Relaxed structures from a DFT study of these cases:
- N on Si's site with added H near the interface of Si4O5N2 on Si(001)
- N on Si's site near the interface of Si4O5N2 on Si(001)

They can include metastable forms and reference structures, such as a clean host or a free molecule. Learned potentials proposed many of the starting structures, and made any amorphous part.

A periodic cell (H7N23O54Si153), relaxed in r2SCAN:
237
Lattice="11.5491 0 0 0 11.5491 0 -0.5436 -0.5228 28.8671" pbc="T T T"
O 10.906 7.277 0.148
O 0.395 11.324 0.296
O 3.304 11.298 0.33
Si 10.3 11.403 0.49
Si 9.295 3.829 0.558
O 5.169 6.005 0.597
Si 4.948 11.235 0.63
Si 2.188 3.547 0.662
Si 4.578 7.512 0.652
Si 5.186 3.272 0.824
Si 9.464 7.427 0.993
Si 2.276 7.551 1.016
Si 1.843 11.323 1.12
Si 9.56 1.768 1.802
O 5.56 8.051 1.836
Si 5.477 5.213 2.044
Si 1.789 5.498 2.043
Si 9.55 9.555 1.952
Si 5.483 1.441 2.131
Si 1.834 1.8 2.23
Si 9.379 5.495 2.222
Si 5.536 9.64 2.289
Si 1.816 9.389 2.373
Si 7.586 1.685 3.26
Si 11.348 1.821 3.409
Si 11.392 5.52 3.441
Si 7.4 5.564 3.429
Si 7.62 9.615 3.39
Si 3.652 5.526 3.515
Si 11.335 9.415 3.507
Si 3.694 1.689 3.629
Si 3.686 9.529 3.737
Si 7.507 3.6 4.744
Si 7.503 7.572 4.711
Si 11.349 7.463 4.818
Si 7.585 11.443 4.818
Si 11.36 11.405 4.779
Si 3.699 3.644 4.922
Si 11.364 3.652 4.869
Si 3.698 7.478 4.88
Si 3.64 11.409 5.049
Si 1.736 3.63 6.235
Si 5.651 3.617 6.217
Si 9.413 3.626 6.2
Si 1.731 7.491 6.189
Si 5.643 7.512 6.188
Si 9.407 7.488 6.153
Si 1.664 11.387 6.249
Si 5.658 11.378 6.218
Si 9.478 11.387 6.195
Si 5.657 5.573 7.545
Si 9.419 5.576 7.549
Si 1.707 9.431 7.539
Si 9.445 9.436 7.532
Si 1.717 1.726 7.613
Si 5.632 1.71 7.597
Si 9.455 1.698 7.618
Si 1.736 5.576 7.57
Si 5.618 9.437 7.556
Si 3.678 1.697 8.908
Si 3.698 5.559 8.886
Si 11.354 5.573 8.933
Si 3.648 9.443 8.872
Si 7.532 9.443 8.928
Si 11.365 9.438 8.923
Si -0.164 1.683 8.999
Si 7.519 1.66 8.984
Si 7.534 5.575 8.957
Si 3.687 3.614 10.247
Si 3.657 7.512 10.214
Si -0.175 3.625 10.288
Si 7.536 3.612 10.265
Si -0.18 7.536 10.278
Si 7.536 7.535 10.288
Si 3.658 11.337 10.279
Si -0.127 11.293 10.398
Si 7.479 11.292 10.407
Si 1.769 3.56 11.615
Si 5.613 3.584 11.599
Si 9.444 3.603 11.619
Si 1.761 7.462 11.624
Si 5.563 7.564 11.58
Si 9.463 7.587 11.643
Si 9.457 -0.19 11.711
Si 1.861 11.244 11.791
Si 5.468 11.255 11.764
Si 5.563 5.593 12.795
Si 9.49 5.582 12.832
Si 1.753 5.491 12.919
Si 5.562 1.693 13.03
Si 1.766 1.691 13.082
Si 9.45 1.741 13.08
Si 9.446 9.479 13.099
Si 2.107 9.239 13.153
Si 5.274 9.3 13.187
Si 7.522 5.757 14.02
N 3.689 8.824 13.999
Si -0.202 5.426 14.236
Si 3.71 5.584 14.217
Si 7.474 1.73 14.399
Si 3.691 1.867 14.449
Si -0.029 9.402 14.384
Si -0.169 1.706 14.463
Si 7.418 9.622 14.513
Si 7.326 3.874 15.308
Si 3.729 7.588 15.421
H 3.896 10.394 15.366
Si -0.125 7.366 15.505
Si 7.555 7.555 15.547
Si -0.146 -0.253 15.813
Si 3.632 3.837 15.755
Si -0.244 3.639 15.851
Si 3.767 0.16 16.013
Si 7.609 0.007 16.076
Si 9.075 3.891 16.765
Si 5.616 4.534 16.808
Si 5.749 6.918 16.844
Si 1.77 7.008 16.795
Si 9.496 7.122 16.752
Si 1.715 0.3 17.075
H 1.557 1.788 17.076
Si 1.75 4.448 17.054
Si 5.619 0.098 17.406
N 9.282 5.474 17.39
Si 9.701 -0.01 17.469
O 8.317 2.843 17.851
O 1.5 7.961 18.12
O 5.396 10.228 18.269
O 6.06 4.081 18.362
O 6.262 7.11 18.418
N 9.765 7.685 18.393
O 10.267 1.154 18.52
N 5.684 1.467 18.521
O 9.472 10.285 18.47
O 2.012 3.807 18.558
Si 6.913 2.728 18.681
Si 9.678 6.056 18.926
Si 1.853 0.03 19.384
O 11.106 5.481 19.435
Si 9.38 8.98 19.414
Si 1.831 8.448 19.625
O 3.441 8.748 19.586
Si 4.441 10.029 19.593
N 3.567 -0.016 19.656
Si 4.546 1.412 19.85
Si 7.099 7.14 19.822
Si 10.874 1.374 20.035
N 1.05 1.571 19.971
Si 1.928 3.123 20.039
N 7.788 8.73 20.008
N 1.187 10.049 20.022
N 8.447 5.985 20.088
O 7.39 2.449 20.195
N 3.482 2.613 20.612
O 1.332 7.17 20.585
O 10.373 9.066 20.749
O 7.55 -0.22 20.824
Si 0.426 5.773 20.782
O 10.625 0.04 20.909
O 10.133 2.54 20.89
H 6.094 6.892 20.856
O 5.416 9.779 20.857
O 1.316 4.379 20.968
Si 7.025 9.813 21.082
Si -0.093 10.228 21.162
Si 7.039 1.264 21.279
N 5.359 1.233 21.405
Si 8.991 5.705 21.695
N 10.731 5.939 21.996
H 2.869 0.611 22.11
Si 3.862 1.687 22.117
O 8.631 4.213 22.205
Si 9.255 2.727 22.266
O 8.003 1.707 22.499
O 8.072 6.74 22.531
O 7.336 9.323 22.611
O 0.557 10.378 22.652
Si 7.224 7.863 23.311
O 5.635 7.479 23.354
O 10.186 2.502 23.561
O 3.929 2.095 23.695
H 1.22 4.734 23.71
Si 10.945 6.193 23.694
O 10.791 7.773 24.063
Si 1.006 10.902 24.148
H 7.059 4.402 24.311
N 0.843 5.478 24.283
O 3.221 8.111 24.331
O 2.51 -0.051 24.371
O 9.632 5.562 24.431
O 0.04 0.566 24.589
Si 4.703 7.532 24.678
Si 3.569 1.053 24.937
Si 10.485 1.688 24.923
N 7.826 7.769 24.914
N 0.873 9.502 25.123
N 7.1 4.962 25.151
O 4.596 6.039 25.349
Si 8.371 6.101 25.299
Si 10.9 8.773 25.34
O 4.903 0.278 25.43
O 9.783 9.933 25.427
Si 2.188 8.512 25.538
O 9.204 0.941 25.583
N 5.371 8.626 25.826
Si 1.334 5.553 25.941
O 11.019 2.78 25.976
Si 7.053 8.842 26.038
N 7.266 10.565 26.026
Si 5.722 5.152 26.149
O 3.013 1.945 26.166
O 1.796 7.081 26.196
Si 8.895 11.036 26.233
O 2.464 4.473 26.378
Si 5.922 -0.077 26.659
O 10.873 7.924 26.713
O 2.949 9.376 26.661
N 5.084 3.682 26.789
N 8.86 6.162 26.925
Si 3.389 3.297 27.018
N -0.007 5.258 26.989
Si 4.444 9.097 27.178
O 6.48 1.304 27.303
Si -0.4 3.619 27.342
O 6.283 6.04 27.401
Si 10.449 6.514 27.408
O 7.45 8.384 27.554
O 9.229 11.028 27.825
Si 6.066 2.759 27.924
Si 7.618 6.793 27.937
N 5.095 10.534 27.886
O 0.711 2.841 28.21
O 4.365 7.88 28.224
O 9.871 3.59 28.299
O 7.417 3.45 28.482
H 1.212 7.256 28.526
N 3.18 2.996 28.736

A periodic cell (H7N23O54Si153), relaxed in r2SCAN:
237
Lattice="11.5491 0 0 0 11.5491 0 -0.5436 -0.5228 28.8671" pbc="T T T"
O 10.901 7.267 0.149
O 0.399 11.321 0.297
O 3.31 11.297 0.332
Si 10.303 11.397 0.493
Si 9.295 3.824 0.567
O 5.175 6.004 0.605
Si 4.953 11.232 0.632
Si 2.192 3.544 0.661
Si 4.583 7.51 0.656
Si 5.192 3.27 0.827
Si 9.46 7.421 0.995
Si 2.281 7.552 1.016
Si 1.848 11.322 1.121
Si 9.565 1.762 1.808
O 5.562 8.051 1.841
Si 1.794 5.499 2.038
Si 9.553 9.55 1.957
Si 5.493 1.44 2.138
Si 5.479 5.211 2.054
Si 1.841 1.799 2.231
Si 9.374 5.491 2.233
Si 5.541 9.64 2.295
Si 1.822 9.39 2.375
Si 7.599 1.681 3.274
Si 11.356 1.82 3.41
Si 11.4 5.525 3.437
Si 7.397 5.559 3.45
Si 7.625 9.614 3.401
Si 3.651 5.529 3.519
Si 11.342 9.416 3.51
Si 3.699 1.69 3.634
Si 3.69 9.533 3.742
Si 7.509 7.574 4.729
Si 7.518 3.593 4.769
Si 11.36 7.466 4.821
Si 7.595 11.439 4.835
Si 11.37 11.406 4.783
Si 3.703 3.648 4.926
Si 11.382 3.658 4.861
Si 3.702 7.482 4.885
Si 3.645 11.412 5.058
Si 1.742 3.631 6.243
Si 5.647 3.592 6.231
Si 9.449 3.658 6.206
Si 1.738 7.498 6.199
Si 5.643 7.513 6.198
Si 9.425 7.498 6.163
Si 5.661 11.374 6.232
Si 9.496 11.393 6.208
Si 1.669 11.389 6.261
Si 5.694 5.559 7.531
Si 9.477 9.438 7.55
Si 1.709 1.728 7.628
Si 5.588 1.687 7.637
Si 9.468 1.729 7.599
Si 1.756 5.578 7.574
Si 9.479 5.604 7.58
Si 1.712 9.435 7.557
Si 5.616 9.439 7.575
Si 7.528 1.721 8.942
Si 3.735 5.508 8.852
Si 7.571 5.594 8.947
Si 3.643 9.424 8.902
Si 7.55 9.459 8.917
Si 3.62 1.622 8.987
Si 11.375 1.71 9.007
Si -0.128 5.635 8.998
Si -0.158 9.449 8.971
Si 3.758 7.449 10.163
Si 7.488 -0.184 10.32
Si 3.688 3.59 10.252
Si 7.534 3.647 10.27
Si -0.176 3.652 10.295
Si 7.623 7.549 10.274
Si -0.017 7.597 10.406
Si 3.53 11.244 10.419
Si -0.168 11.329 10.418
Si 5.645 7.597 11.536
Si 5.517 -0.186 11.645
Si 1.765 3.541 11.607
Si 5.606 3.641 11.612
Si 9.44 3.642 11.624
Si 9.402 -0.143 11.688
Si 2.025 7.4 11.732
Si 9.537 7.623 11.657
Si 1.653 11.217 12.008
Si 9.494 5.618 12.845
Si 5.548 5.657 12.815
Si 1.781 5.423 12.945
Si 5.551 1.734 13.016
Si 5.367 9.46 12.992
Si 1.729 1.729 13.112
Si 9.425 1.776 13.073
Si 9.45 9.533 13.085
N 1.548 10 13.355
Si 2.942 8.846 13.517
Si 7.515 5.79 14.025
Si -0.191 5.472 14.241
Si 3.702 5.573 14.274
Si 0.033 9.607 14.27
Si 3.675 1.849 14.448
Si 7.455 1.763 14.395
Si -0.207 1.761 14.47
Si 7.419 9.652 14.478
H 3.898 10.313 15.241
Si 7.295 3.905 15.306
Si -0.08 7.486 15.415
Si 7.5 7.593 15.544
Si 3.549 7.51 15.603
Si -0.184 -0.185 15.825
Si -0.281 3.668 15.847
Si 3.607 3.805 15.79
Si 3.748 0.07 15.942
Si 7.588 0.024 16.053
Si 9.056 3.937 16.743
Si 9.492 7.199 16.702
Si 5.585 4.521 16.825
Si 1.647 6.907 16.874
Si 5.707 6.905 16.86
Si 1.722 0.255 17.059
H 1.685 1.751 17.076
Si 1.683 4.409 17.07
N 9.316 5.534 17.334
Si 5.597 0.07 17.371
Si 9.663 0.017 17.47
O 8.312 2.886 17.838
O 1.414 7.893 18.179
O 5.387 10.207 18.248
O 6.042 4.07 18.377
O 6.247 7.091 18.42
N 9.775 7.727 18.356
O 10.238 1.173 18.524
N 5.66 1.453 18.479
O 9.432 10.314 18.472
O 1.975 3.763 18.561
Si 6.904 2.715 18.656
Si 9.701 6.096 18.884
Si 1.84 0.005 19.377
O 11.12 5.518 19.419
Si 9.366 8.997 19.401
N 3.558 -0.033 19.634
Si 1.811 8.425 19.649
O 3.419 8.733 19.551
Si 4.427 10.009 19.569
Si 4.533 1.397 19.825
Si 7.102 7.126 19.812
Si 10.858 1.364 20.035
N 1.036 1.54 19.968
Si 1.908 3.093 20.043
N 7.777 8.72 19.992
N 1.178 10.033 20.035
N 8.471 5.993 20.053
O 7.395 2.404 20.157
N 3.467 2.588 20.604
O 1.345 7.157 20.64
O 10.356 9.062 20.738
O 7.541 -0.245 20.821
Si 0.425 5.763 20.786
O 5.399 9.756 20.836
O 10.602 0.028 20.903
O 10.137 2.536 20.898
H 6.108 6.862 20.854
O 1.296 4.355 20.966
Si 7.007 9.793 21.071
Si -0.111 10.222 21.165
Si 7.035 1.243 21.261
N 5.355 1.22 21.377
Si 8.992 5.698 21.67
N 10.725 5.924 21.993
H 2.879 0.574 22.1
Si 3.861 1.661 22.102
O 8.615 4.208 22.177
Si 9.242 2.724 22.262
O 7.99 1.701 22.481
O 8.07 6.731 22.51
O 7.315 9.304 22.599
O 0.533 10.375 22.657
Si 7.217 7.843 23.301
O 5.628 7.456 23.352
O 10.159 2.504 23.569
O 3.93 2.074 23.679
H 1.223 4.729 23.705
Si 10.938 6.178 23.691
O 10.787 7.759 24.064
Si 0.993 10.899 24.15
H 7.054 4.391 24.311
N 0.835 5.464 24.282
O 3.218 8.104 24.329
O 2.499 -0.056 24.369
O 9.622 5.548 24.424
O 0.03 0.567 24.587
Si 4.698 7.521 24.677
Si 3.565 1.044 24.93
Si 10.471 1.685 24.927
N 7.822 7.756 24.904
N 7.094 4.954 25.15
N 0.868 9.496 25.122
Si 8.368 6.091 25.297
Si 10.896 8.762 25.34
O 4.897 0.266 25.426
O 4.591 6.031 25.352
O 9.779 9.923 25.426
Si 2.184 8.506 25.536
O 9.195 0.931 25.586
N 5.368 8.617 25.822
Si 1.331 5.544 25.94
O 11.004 2.774 25.983
Si 7.05 8.832 26.03
N 7.263 10.555 26.023
O 3.014 1.942 26.157
Si 5.719 5.144 26.15
O 1.791 7.074 26.191
Si 8.891 11.025 26.235
O 2.463 4.467 26.378
Si 5.919 -0.085 26.656
O 10.87 7.917 26.715
O 2.947 9.366 26.661
N 5.084 3.675 26.789
N 8.858 6.154 26.922
Si 3.389 3.29 27.016
N -0.009 5.251 26.99
Si 4.444 9.09 27.177
O 6.475 1.296 27.3
Si -0.401 3.614 27.348
O 6.282 6.032 27.4
Si 10.447 6.506 27.409
O 7.451 8.375 27.545
O 9.228 11.016 27.827
Si 6.068 2.753 27.924
Si 7.617 6.787 27.934
N 5.095 10.527 27.884
O 0.717 2.836 28.206
O 4.371 7.874 28.225
O 9.882 3.593 28.32
O 7.426 3.437 28.478
H 1.215 7.26 28.526
N 3.185 2.989 28.735

A periodic cell (H7N23O54Si153), relaxed in r2SCAN:
237
Lattice="11.5491 0 0 0 11.5491 0 -0.5436 -0.5228 28.8671" pbc="T T T"
O 10.917 7.307 0.168
O 0.398 11.384 0.31
O 3.305 11.358 0.331
Si 10.303 11.436 0.509
Si 9.302 3.856 0.574
O 5.138 6.045 0.599
Si 4.948 11.271 0.626
Si 2.199 3.569 0.651
Si 4.569 7.559 0.661
Si 5.199 3.295 0.831
Si 9.472 7.469 1.008
Si 2.269 7.62 1.021
Si 1.848 11.383 1.131
Si 9.561 1.812 1.823
O 5.55 8.096 1.849
Si 5.466 5.255 2.041
Si 1.792 5.55 2.017
Si 9.554 9.603 1.967
Si 5.489 1.477 2.151
Si 1.835 1.859 2.249
Si 9.377 5.538 2.229
Si 5.533 9.689 2.291
Si 1.816 9.455 2.388
Si 7.587 1.76 3.282
Si 11.346 1.899 3.429
Si 7.389 5.64 3.418
Si 11.401 5.595 3.428
Si 7.616 9.689 3.395
Si 3.644 5.592 3.509
Si 11.336 9.494 3.525
Si 3.697 1.763 3.644
Si 3.687 9.605 3.747
Si 7.496 7.647 4.709
Si 11.354 -0.061 4.798
Si 7.584 -0.03 4.831
Si 7.502 3.701 4.753
Si 11.35 7.535 4.818
Si 3.695 3.729 4.931
Si 11.365 3.753 4.875
Si 3.694 7.549 4.876
Si 3.637 -0.063 5.063
Si 9.403 7.583 6.148
Si 5.656 -0.075 6.23
Si 9.472 -0.057 6.218
Si 1.733 3.737 6.246
Si 5.646 3.729 6.227
Si 9.412 3.776 6.205
Si 1.73 7.58 6.19
Si 5.636 7.602 6.187
Si 1.66 -0.066 6.264
Si 1.702 9.52 7.541
Si 9.439 9.52 7.532
Si 1.709 1.837 7.617
Si 5.628 1.823 7.596
Si 9.449 1.853 7.59
Si 1.734 5.685 7.591
Si 5.649 5.685 7.567
Si 9.414 5.72 7.601
Si 5.612 9.528 7.556
Si 3.673 1.831 8.904
Si 3.691 5.693 8.916
Si 7.524 9.539 8.926
Si 11.359 9.535 8.922
Si 3.643 9.553 8.871
Si 7.529 1.827 8.961
Si 11.358 1.845 8.98
Si 7.507 5.727 9.004
Si 11.369 5.73 8.981
Si 3.654 -0.085 10.25
Si -0.186 -0.111 10.318
Si 7.526 -0.109 10.32
Si 3.677 3.745 10.262
Si -0.184 3.772 10.311
Si 7.509 3.756 10.293
Si 3.651 7.652 10.253
Si -0.135 7.692 10.364
Si 7.479 7.686 10.371
Si 5.553 -0.064 11.626
Si 9.425 3.695 11.632
Si 1.766 3.763 11.639
Si 5.582 3.783 11.64
Si 1.769 -0.076 11.658
Si 9.448 -0.135 11.693
Si 9.456 7.662 11.663
Si 5.481 7.793 11.708
Si 1.834 7.708 11.762
Si 9.464 5.66 12.867
Si 5.5 5.785 12.885
Si 1.734 1.842 13.025
Si 5.55 1.837 12.992
Si 9.43 1.786 13.044
Si 1.764 5.678 12.996
Si 9.45 9.525 13.116
Si 2.104 9.694 13.171
Si 5.294 9.741 13.182
N 3.703 10.087 14.016
Si 7.489 5.808 14.061
Si -0.218 5.465 14.258
Si -0.192 1.713 14.41
Si 7.467 1.722 14.362
Si 3.653 1.834 14.395
Si 3.679 5.715 14.373
Si -0.026 9.456 14.42
Si 7.42 9.631 14.526
Si 7.303 3.856 15.255
Si 3.721 11.263 15.447
Si -0.116 7.377 15.552
Si 7.47 7.553 15.641
Si -0.187 -0.21 15.814
Si -0.298 3.592 15.806
Si 3.579 3.791 15.75
H 3.618 8.727 15.864
Si 7.617 -0.037 16.041
Si 3.693 7.283 16.176
Si 9.039 3.84 16.716
Si 5.61 4.369 16.796
Si 9.469 7.072 16.783
Si 1.836 -0.008 16.919
H 2.078 1.477 16.977
Si 1.59 6.741 17.031
Si 5.787 6.688 17.035
Si 1.639 4.286 17.066
Si 5.541 -0.163 17.185
N 9.279 5.4 17.407
Si 9.663 -0.079 17.474
O 8.279 2.695 17.7
O 5.3 10.012 18.112
N 5.599 1.232 18.33
O 6.013 3.836 18.331
O 1.266 7.738 18.303
N 9.781 7.586 18.426
O 10.196 1.08 18.535
Si 6.879 2.477 18.525
O 1.947 3.598 18.528
O 9.478 10.181 18.451
O 6.292 6.845 18.582
Si 9.711 5.957 18.949
Si 1.839 -0.16 19.305
Si 9.393 8.889 19.427
O 11.14 5.387 19.466
O 3.389 8.579 19.526
Si 4.41 9.849 19.489
N 3.549 -0.196 19.576
Si 4.526 1.227 19.734
Si 1.785 8.29 19.721
N 1.037 1.383 19.891
Si 7.163 6.985 19.934
Si 10.858 1.259 20.021
O 7.416 2.181 20.013
Si 1.909 2.938 20.006
N 7.807 8.595 20.01
N 8.511 5.861 20.143
N 1.178 9.917 20.062
N 3.474 2.43 20.531
O 1.375 7.016 20.732
O 5.409 9.627 20.74
Si 0.452 5.618 20.832
O 10.367 8.977 20.777
O 7.568 11.162 20.786
O 10.588 -0.061 20.904
O 10.166 2.453 20.888
O 1.317 4.195 20.96
H 6.182 6.779 20.999
Si 7.005 9.671 21.046
Si 7.056 1.103 21.184
Si -0.106 10.15 21.188
N 5.375 1.084 21.282
Si 9.028 5.589 21.751
Si 3.893 1.533 22.032
N 10.76 5.804 22.048
H 2.93 0.429 22.067
Si 9.256 2.617 22.247
O 8.621 4.099 22.229
O 7.996 1.597 22.403
O 8.114 6.646 22.578
O 7.288 9.216 22.588
O 0.537 10.359 22.675
Si 7.227 7.771 23.321
O 5.64 7.381 23.382
O 3.967 1.999 23.598
O 10.168 2.402 23.554
Si 10.967 6.138 23.73
H 1.265 4.709 23.764
O 10.802 7.728 24.066
Si 1.013 10.879 24.165
N 0.872 5.452 24.326
O 3.229 8.08 24.343
O 2.523 -0.081 24.369
H 7.077 4.364 24.358
O 9.655 5.515 24.479
O 0.068 0.546 24.642
Si 4.707 7.499 24.7
Si 3.595 1.031 24.895
Si 10.493 1.658 24.946
N 7.838 7.737 24.923
N 0.88 9.472 25.125
N 7.111 4.947 25.183
Si 8.39 6.076 25.331
Si 10.906 8.743 25.337
O 4.927 0.271 25.416
O 4.597 6.022 25.399
O 9.791 9.907 25.433
Si 2.2 8.498 25.549
O 9.216 0.916 25.611
N 5.38 8.62 25.822
O 11 2.791 25.972
Si 1.356 5.548 25.98
Si 7.062 8.829 26.031
N 7.277 10.552 26.024
O 3.046 1.961 26.102
Si 5.737 5.144 26.183
O 1.819 7.076 26.232
Si 8.906 11.009 26.248
O 2.482 4.468 26.406
Si 5.94 -0.076 26.654
O 10.884 7.907 26.715
O 2.962 9.385 26.655
N 5.104 3.669 26.801
Si 3.41 3.282 27.01
N 0.009 5.256 27.02
N 8.872 6.153 26.956
Si 4.457 9.111 27.173
O 6.498 1.301 27.306
Si -0.394 3.614 27.349
O 6.296 6.035 27.432
Si 10.462 6.511 27.433
O 7.458 8.385 27.55
O 9.229 11.01 27.841
Si 6.086 2.754 27.935
N 5.099 10.551 27.882
Si 7.629 6.802 27.956
O 0.727 2.828 28.197
O 4.382 7.902 28.226
O 9.894 3.595 28.326
O 7.436 3.455 28.482
H 1.205 7.35 28.535
N 3.195 2.982 28.727

A periodic cell (H7N23O54Si153, charge +1, net moment 1 μB), relaxed in r2SCAN:
237
Lattice="11.5491 0 0 0 11.5491 0 -0.5436 -0.5228 28.8671" pbc="T T T"
O 10.917 7.297 0.175
O 3.312 11.342 0.338
O 0.404 11.367 0.314
Si 10.309 11.421 0.512
Si 9.303 3.846 0.581
O 5.15 6.031 0.603
Si 4.955 11.259 0.631
Si 2.204 3.555 0.653
Si 4.577 7.544 0.665
Si 5.205 3.283 0.831
Si 9.473 7.455 1.013
Si 2.276 7.602 1.022
Si 1.854 11.366 1.134
Si 9.567 1.797 1.824
O 5.557 8.08 1.855
Si 5.475 5.24 2.044
Si 1.798 5.534 2.02
Si 9.56 9.588 1.97
Si 5.497 1.465 2.152
Si 1.842 1.842 2.25
Si 9.381 5.525 2.236
Si 5.541 9.674 2.294
Si 1.824 9.436 2.389
Si 7.596 1.742 3.282
Si 11.354 1.881 3.428
Si 7.394 5.623 3.425
Si 11.408 5.577 3.429
Si 7.625 9.671 3.398
Si 3.652 5.575 3.51
Si 11.343 9.473 3.525
Si 3.706 1.746 3.643
Si 3.695 9.586 3.748
Si 7.506 7.63 4.711
Si 11.365 -0.081 4.795
Si 7.594 -0.048 4.831
Si 7.514 3.68 4.754
Si 11.36 7.515 4.819
Si 3.707 3.711 4.929
Si 11.377 3.733 4.873
Si 3.704 7.531 4.876
Si 3.648 -0.08 5.061
Si 9.413 7.559 6.149
Si 5.667 -0.096 6.228
Si 9.484 -0.08 6.215
Si 1.746 3.716 6.243
Si 5.658 3.708 6.225
Si 9.426 3.751 6.203
Si 1.741 7.559 6.189
Si 5.647 7.582 6.187
Si 1.671 -0.087 6.261
Si 1.716 9.5 7.537
Si 9.454 9.498 7.529
Si 1.724 1.814 7.613
Si 5.642 1.8 7.593
Si 9.465 1.827 7.589
Si 1.748 5.662 7.588
Si 5.662 5.663 7.564
Si 9.427 5.692 7.598
Si 5.626 9.508 7.553
Si 3.688 1.806 8.9
Si 3.706 5.667 8.912
Si 3.657 9.53 8.866
Si 7.54 9.515 8.921
Si 11.374 9.512 8.918
Si 7.545 1.801 8.956
Si 11.377 1.818 8.977
Si -0.166 5.705 8.976
Si 7.521 5.695 9
Si 3.676 -0.111 10.245
Si 3.671 7.627 10.244
Si -0.162 -0.138 10.318
Si 7.549 -0.133 10.315
Si -0.175 3.746 10.303
Si 3.688 3.717 10.258
Si 7.517 3.724 10.294
Si -0.115 7.669 10.357
Si 7.51 7.656 10.357
Si 5.576 -0.109 11.621
Si 1.773 3.739 11.627
Si 5.587 3.739 11.642
Si 9.436 3.682 11.627
Si 1.798 -0.115 11.661
Si 9.471 -0.145 11.69
Si 9.481 7.645 11.658
Si 5.514 7.728 11.683
Si 1.855 7.67 11.752
Si 9.481 5.645 12.861
Si 5.515 5.737 12.885
Si 1.723 1.813 13.006
Si 5.555 1.784 13
Si 9.43 1.778 13.04
Si 1.776 5.646 12.99
Si 9.489 9.516 13.105
Si 5.376 9.66 13.145
Si 2.138 9.642 13.165
N 3.782 9.975 14.035
Si 7.507 5.797 14.053
Si -0.205 5.463 14.254
Si -0.192 1.736 14.405
Si 7.472 1.723 14.373
Si 3.622 1.819 14.391
Si 3.687 5.672 14.363
Si 0.013 9.434 14.415
Si 7.471 9.617 14.521
Si 7.315 3.86 15.264
Si 3.942 11.216 15.309
Si -0.109 7.371 15.557
Si 7.5 7.544 15.63
Si -0.24 -0.206 15.776
Si -0.287 3.61 15.815
Si 3.587 3.771 15.768
Si 7.649 -0.04 16.039
Si 3.712 7.321 16.072
H 2.752 10.686 16.427
Si 9.049 3.842 16.727
Si 5.611 4.382 16.795
Si 9.482 7.071 16.791
H 2.285 1.377 16.932
Si 5.79 6.726 17.008
Si 1.632 6.806 17.012
Si 1.615 0.054 17.104
Si 1.658 4.308 17.08
Si 5.611 -0.168 17.222
N 9.287 5.402 17.413
Si 9.66 -0.074 17.493
O 8.292 2.697 17.716
O 5.289 10.016 18.117
N 5.61 1.234 18.334
O 6.017 3.845 18.327
O 1.295 7.781 18.298
N 9.787 7.589 18.432
O 10.232 1.081 18.541
Si 6.889 2.493 18.536
O 1.929 3.572 18.527
O 9.487 10.184 18.462
O 6.291 6.868 18.558
Si 9.711 5.959 18.959
Si 1.825 -0.147 19.445
Si 9.388 8.886 19.435
O 11.141 5.389 19.471
Si 4.409 9.852 19.505
N 3.542 -0.188 19.562
O 3.392 8.588 19.552
Si 4.527 1.236 19.741
Si 1.789 8.294 19.743
Si 7.153 6.99 19.926
N 1.031 1.397 19.957
O 7.408 2.19 20.025
Si 1.913 2.956 20.029
N 7.798 8.602 20.005
Si 10.844 1.263 20.053
N 8.503 5.865 20.142
N 1.181 9.914 20.128
N 3.478 2.436 20.535
O 1.37 7.018 20.731
O 5.413 9.647 20.748
Si 0.443 5.625 20.843
O 10.356 8.969 20.789
O 7.572 11.17 20.785
O 10.573 -0.07 20.912
O 10.144 2.454 20.902
O 1.323 4.211 20.967
H 6.16 6.78 20.979
Si 7.01 9.678 21.056
Si 7.054 1.106 21.195
Si -0.132 10.14 21.232
N 5.371 1.079 21.281
Si 9.019 5.596 21.757
Si 3.897 1.535 22.045
H 2.927 0.435 22.066
N 10.753 5.809 22.051
O 8.609 4.107 22.234
Si 9.241 2.626 22.271
O 7.981 1.604 22.418
O 8.103 6.662 22.564
O 7.293 9.223 22.593
O 0.504 10.366 22.709
Si 7.224 7.777 23.331
O 5.637 7.393 23.381
O 3.972 1.993 23.605
O 10.161 2.402 23.566
Si 10.966 6.138 23.74
H 1.224 4.665 23.79
O 10.811 7.728 24.073
Si 1.006 10.885 24.196
N 0.869 5.446 24.328
O 3.228 8.084 24.347
O 2.519 -0.079 24.366
H 7.075 4.362 24.357
O 9.645 5.517 24.469
O 0.069 0.558 24.666
Si 4.705 7.499 24.704
Si 3.595 1.024 24.907
N 7.839 7.734 24.928
Si 10.485 1.662 24.965
N 0.88 9.475 25.145
N 7.108 4.945 25.182
Si 8.387 6.071 25.336
Si 10.906 8.742 25.349
O 4.925 0.26 25.421
O 4.596 6.018 25.395
O 9.792 9.907 25.432
O 9.209 0.914 25.619
Si 2.202 8.496 25.559
N 5.381 8.613 25.828
O 10.986 2.8 25.982
Si 1.356 5.544 25.985
Si 7.062 8.823 26.041
N 7.277 10.545 26.028
O 3.043 1.958 26.106
Si 5.734 5.139 26.183
O 1.814 7.072 26.23
Si 8.905 11.004 26.254
O 2.482 4.464 26.409
Si 5.941 -0.084 26.66
O 10.879 7.904 26.725
O 2.964 9.38 26.665
N 5.104 3.664 26.802
Si 3.411 3.278 27.015
N 0.012 5.254 27.028
N 8.873 6.145 26.96
Si 4.46 9.103 27.182
O 6.499 1.295 27.305
Si -0.391 3.615 27.362
O 6.296 6.03 27.43
Si 10.462 6.505 27.44
O 7.461 8.377 27.557
O 9.233 10.999 27.846
Si 6.09 2.749 27.935
N 5.104 10.543 27.888
Si 7.628 6.792 27.96
O 0.733 2.82 28.198
O 4.386 7.893 28.233
O 9.905 3.598 28.348
O 7.443 3.446 28.481
H 1.211 7.331 28.537
N 3.199 2.973 28.731
